First-principles data

Ag₂BeSnS₄ (I4̄2m) / r2SCAN+rVV10 / crystal density: 4.70 g cm⁻³ / energy above the lowest-energy combination of other phases: 51 meV atom⁻¹ / cohesion energy: 3.76 eV atom⁻¹
ZnBe₁₅Te₈S₈ (C2) / r2SCANh / theoretical Eg: 3.11 eV
SrLaFeO₄ (I4mm) / r2SCAN+U / crystal density: 6.04 g cm⁻³ / energy above the lowest-energy combination of other phases: 11 meV atom⁻¹
Cu₈Hg₄AuSi₃Te₈Se₈ (C2) / r2SCAN+rVV10 / bulk modulus B0: 60 GPa
Bi4As2Te3 (P-3m1) / rev-vdW-DF2 / formation energy per atom: -0.11 eV atom⁻¹
SrCu₂SiSe₄ (I222), (010) slab / r²SCAN / surface formation energy: 0.24 J m-2
Co2AlSi2 (P-3m1), interstitial Se / r²SCAN / Δμ_tot of the cell upon incorporation of a single Se atom: 0.00 μB
GaOF (Pnma) / HSE / magnetic moment per atom: 0.00 μB per atom
V₅C₂ (C2/m), (001) slab / r²SCAN / E_vac − EF: 4.39 eV
corundum-type Mg₄Nb₂O₉ / r²SCAN / magnetic moment per atom: 0.00 μB per atom
InSbSe (Pm) / r²SCAN / average volume per atom: 35.0 A^3/atom
Ti₄CuGa₅ (P4/mmm) / r²SCAN / area-averaged γ of the equilibrium crystal shape (ECS): 1.47 J m-2 / flatness of the equilibrium crystal shape: 1.013 / Wulff shape elongation: 1 / sphericity (Wulff construction): 0.93 / formation energy E_f of 5 nm NPs: -0.256 eV atom⁻¹
V₂CN (R3̄m) / r²SCAN / formation energy per atom: -0.87 eV atom⁻¹
PrNi₅B₂ (Immm) / RPBE (remark: +1.71 eV on another face) / E_ads(C) from RPBE: 2.10 eV
SbPO₂F₆ (P1̄), (103) slab / r2SCAN+rVV10 / surface formation energy: 0.13 J m-2
ThONH (P2₁/m) / r²SCAN / magnetic moment per atom: 0.00 μB per atom
Mg2Ag6Ga3 (P-1), (011) surface / r²SCAN / E_vac − EF: 4.02 eV
W₂Al₃Ge (P1), (001) slab / r²SCAN / surface formation energy: 1.90 J m-2
LiSbTeO₆ (P3̄1c) / HSE / theoretical lowest direct bandgap: 4.55 eV / theoretical band gap with SOC: 4.33 eV
trilithium niobate (I4̄3m) / r²SCAN / crystal density: 3.99 g cm⁻³ / energy above the lowest-energy combination of other phases: -35 meV atom⁻¹ / cohesion energy: 5.44 eV atom⁻¹
Pb₁₅Zr₁₆VO₄₈ (P1), (012) slab / r²SCAN / surface formation energy: 1.10 J m-2
anatase TiO2 (I41/amd), F on O's site / the study of a defect (r2SCAN, against HSE06's band edges) / mid-gap defect formation energy in the most favourable chemical-potential limit: -1.65 eV
Fe₅Ni₇ (P4/mmm), (113) slab, slab: large / the study of adsorption in BEEF-vdW (on RPBE's structures) / Bayesian error estimate σ for the adsorption energy of hydrogen (BEEF-vdW): 0.07 eV
Au₂AsP₂ (C2/m) / r²SCAN / shear elastic modulus: 34 GPa / modulus of elasticity in tension: 90 GPa